| compound | case | method | remark | thermochemical threshold energy at 0 K [eV] |
|---|---|---|---|---|
| dissociative electron attachment to gas-phase TiO(OH) producing TiO⁻ and OH | - | CCSD(T)//ωB97X-D3(BJ) | not checked against measurements; some of this molecule's thresholds have a large triples correction | 3.38 |
| gas-phase dissociative electron attachment e⁻ + CuCp(NH3) → CuCp⁻ + NH3 | - | r2SCAN-D4//ωB97X-D3(BJ) | not checked against measurements; a structure keeps a stray imaginary mode | 0.60 |
| gas-phase dissociative ionization e⁻ + InCl3(NMe3) → InCl2(NMe3)⁺ + Cl + 2 e⁻ | - | r2SCAN-D4//ωB97X-D3(BJ) | not checked against measurements | 10.80 |
| RuF4 + F⁻ channel of DEA to gaseous RuF5 | - | ωB97M-V//ωB97X-D3(BJ) | not checked against measurements | -0.85 |
| gas-phase dissociative electron attachment e⁻ + BiMe2 → BiMe⁻ + CH3 | - | PBE0-D3(BJ)//ωB97X-D3(BJ) | not checked against measurements | 0.76 |
| electron-induced heterolytic cleavage MoF3Cl3 → MoF2Cl3⁺ + F⁻ in the gas phase | - | r2SCAN-D4//ωB97X-D3(BJ) | not checked against measurements | 9.22 |
| gas-phase ion-pair formation e⁻ + AlCl3(SMe2) → AlCl3⁻ + Me2S⁺ + e⁻ | - | PBE0-D3(BJ)//ωB97X-D3(BJ) | not checked against measurements | 8.33 |
| gas-phase dissociative ionization e⁻ + InCl(OtBu) → In(OtBu)⁺ + Cl + 2 e⁻ | - | PBE0-D3(BJ)//ωB97X-D3(BJ) | not checked against measurements | 10.14 |
| the gas-phase dissociative ionization e⁻ + HfCpCl3 → HfCpCl2 + Cl⁺ + 2 e⁻ | - | r2SCAN-D4//ωB97X-D3(BJ) | not checked against measurements | 18.06 |
| gas-phase dissociative ionization e⁻ + GeF4(py) → GeF4 + pyridine⁺ + 2 e⁻ | py: pyridine | ωB97M-V//ωB97X-D3(BJ) | not checked against measurements | 9.93 |
| gas-phase dissociative ionization e⁻ + Ga(iPr)3 → Ga(iPr)2 + iPr⁺ + 2 e⁻ | - | B2GP-PLYP-D3(BJ)//ωB97X-D3(BJ) | not checked against measurements | 10.09 |
| the gas-phase dissociative ionization e⁻ + PH2(vinyl) → PH2 + C2H3⁺ + 2 e⁻ | - | r2SCAN-D4//ωB97X-D3(BJ) | not checked against measurements | 11.91 |
| gas-phase dissociative electron attachment e⁻ + RuCpEt → RuCp⁻ + C2H5 | - | PBE0-D3(BJ)//ωB97X-D3(BJ) | not checked against measurements; a ground state's spin is unsure | 2.49 |
| the gas-phase dissociative ionization e⁻ + GaCl(AsH3) → GaCl⁺ + AsH3 + 2 e⁻ | - | r2SCAN-D4//ωB97X-D3(BJ) | not checked against measurements | 9.95 |
| NO⁻ formation from gaseous Fe(CO)2(NO) by electron-induced ion-pair dissociation, leaving Fe(CO)2⁺ | - | r2SCAN-D4//ωB97X-D3(BJ) | not checked against measurements | 9.34 |
| gas-phase ion-pair formation e⁻ + TeHEt → TeH⁻ + C2H5⁺ + e⁻ | - | CCSD(T)//ωB97X-D3(BJ) | not checked against measurements | 8.21 |
| dissociative electron attachment to gas-phase Pt(PF3)3 producing Pt(PF3)2⁻ and PF3 | - | B2GP-PLYP-D3(BJ)//ωB97X-D3(BJ) | not checked against measurements | 0.34 |
| SiHCl2SiCl2 + Cl⁺ + 2e⁻ channel in the electron ionization of gas-phase Si2HCl5 | parent molecule: pentachlorodisilane | PBE0-D3(BJ)//ωB97X-D3(BJ) | not checked against measurements | 17.45 |
| gas-phase ion-pair formation e⁻ + InMe2Br → InMeBr⁺ + CH3⁻ + e⁻ | - | ωB97M-V//ωB97X-D3(BJ) | not checked against measurements | 9.44 |
| Rh⁺ + O2CH + 2e⁻ product channel in the electron ionization of gas-phase Rh(O2CH) | - | ωB97M-V//ωB97X-D3(BJ) | not checked against measurements; an atom's spin-orbit lowering may be too small | 11.06 |
| gas-phase Ru(N2)⁺ production via e⁻ + Ru(CO)(N2) → Ru(N2)⁺ + CO + 2e⁻ | - | PBE0-D3(BJ)//ωB97X-D3(BJ) | not checked against measurements | 9.53 |
| gas-phase dissociative ionization e⁻ + AlCl(OiPr) → AlCl⁺ + OiPr + 2 e⁻ | - | ωB97M-V//ωB97X-D3(BJ) | not checked against measurements | 11.95 |
| gas-phase ion-pair formation e⁻ + AuMe2(PMe3) → AuMe(PMe3)⁺ + CH3⁻ + e⁻ | - | ωB97M-V//ωB97X-D3(BJ) | not checked against measurements | 7.88 |
| the gas-phase dissociative electron attachment e⁻ + BEt3 → BEt2 + C2H5⁻ | - | r2SCAN-D4//ωB97X-D3(BJ) | not checked against measurements | 4.33 |